DFT results

- film of BaZnOS(010) on orthorhombic BaTiO₃(100): r2SCAN+rVV10 work of separation 0.62 J/m², shortest distance across 2.60 Å, interface dipole -0.38 eV
- Pcca BiGaO3(001) on I4/mmm CaO2(001): r2SCAN+rVV10 work of separation 0.55 J/m², shortest distance across 2.31 Å, interface dipole 0.31 eV
- TiNi₃/AlN(0001̄): r2SCAN with HSE06 band edges (remark: this method failed its lab check) electron barrier 2.15 eV, hole barrier 3.46 eV
- a-Hf₀.₈Al₀.₂O₁.₉/Si: r2SCAN (remark: a learned potential made the glass; this method failed its lab check) insulator density 7.823 g/cm³, insulator's optical permittivity 3.777
- film of MgF₂(100) on CaTiO₃(001): r2SCAN+rVV10 work of separation 1.75 J/m², shortest distance across 2.01 Å, interface dipole 1.41 eV
- Pd(001) on corundum-type Ga₂O₃(0001): r2SCAN+rVV10 (remark: this method failed a lab check: a work of adhesion's change between two substrates) work of separation 1.49 J/m², work of adhesion (at most twice the metal's surface energy) 1.49 J/m², contact angle 107 degrees
- Ti₃Au/F-terminated diamond(001): r2SCAN with HSE06 band edges (remark: this method failed its lab check) electron barrier 0.33 eV, hole barrier 4.96 eV
- Au₃In/Ga₂AsSb(001): r2SCAN with HSE06 band edges (remark: this method failed its lab check) electron barrier 0.19 eV, hole barrier 0.22 eV
- Fm-3m NiSi2(110) on I41/a BaWO4(001): r2SCAN+rVV10 (remark: this method failed a lab check: work of separation) work of separation 0.50 J/m²
- Ge(100)/Si(100) heterostructure, lattice match 2: r2SCAN+rVV10 (remark: this method missed its lab check) conduction offset (film less substrate) 0.28 eV [experiment: the interface of Si with Ge: conduction band offset = 0.23 eV (in size, 298 K, n-Ge on p-Si heterojunction, capacitance-voltage)]
- monolayer arsenene on TaS2: r2SCAN+rVV10 unrelaxed work of separation 0.281 J/m², spacing 3.29 Å, work function of the contact 6.110 eV, change of vacuum level on adding the sheet -0.600 eV
- Ti3SiC2 on GaSb(001): r2SCAN with HSE06 band edges (remark: this method failed a lab check: a barrier's change between two contacts on one III–V crystal; this method failed a lab check: a barrier's change between two nitrides or other such compounds on Si or Ge) electron barrier 0.31 eV, hole barrier 0.22 eV
- SnSe/In2Se3-oct heterobilayer: r2SCAN+rVV10 with HSE06 band edges (remark: unreliable, as it has next to no gap) electron barrier from the lower sheet into the upper 1.545 eV
- interfacial Co_Pt in PtSi(001)/Si(001), incorporated dose: 0.84x10^14 at/cm2: r2SCAN (remark: an idealized interface; this method failed its lab check) segregation energy (from the interior of PtSi) 0.29 eV
- P63/mmc GaS(0001) on P-3m1 CaMg2N2(0001): r2SCAN+rVV10 with HSE06 band edges valence offset (film less substrate) -1.63 eV, conduction offset (film less substrate) -2.66 eV
- KNbO₃–BaZr₀.₂₅Ge₀.₇₅O₃ heterointerface grown on KNbO₃(001): a dielectric-dependent hybrid+SOC hole barrier from the first layer into the second -0.162 eV, calculated first layer's gap 2.889 eV, calculated second layer's gap 3.749 eV
- film of TiGe₂(010) on MoP(0001): r2SCAN+rVV10 work of separation 3.95 J/m², shortest distance across 2.46 Å, contact potential 0.41 eV
- B₆P(011̄2) with a Sn(100) overlayer: r2SCAN+rVV10 with HSE06 band edges (remark: this method failed a lab check: a barrier's change between two metals on one substrate) electron barrier 1.32 eV, hole barrier 1.88 eV
- film of TiC(100) on As₂Te₃(001): r2SCAN+rVV10 (remark: this method failed a lab check: work of separation) work of separation 0.56 J/m²
- film of AlInP₂(100) [zincblende (110)] on CeO₂(110): r2SCAN+rVV10 work of separation 1.93 J/m², shortest distance across 1.78 Å, interface dipole 2.29 eV
- a-Ge₀.₆Ti₀.₄O₂/GaN: dielectric-dependent PBE0 (remark: a learned potential made the glass) calculated insulator gap 6.540 eV
- HfS₃(001) with a Ra(110) overlayer: r2SCAN+rVV10 with HSE06 band edges (remark: this method failed a lab check: a barrier's change between two metals on one substrate) electron barrier 0.12 eV, hole barrier 1.82 eV
- film of Cu(100) on ZrW₂(100): r2SCAN+rVV10 work of separation 3.99 J/m², shortest distance across 2.45 Å, contact potential 0.39 eV
- AlGaSb (Al fraction 0.5625)–InGaSb (In fraction 0.0625) heterointerface grown on In₀.₀₆₂₅Ga₀.₉₃₇₅Sb(001): HSE06+SOC electron barrier from the first layer into the second -0.492 eV, hole barrier from the first layer into the second -0.269 eV, calculated first layer's gap 1.239 eV, calculated second layer's gap 0.478 eV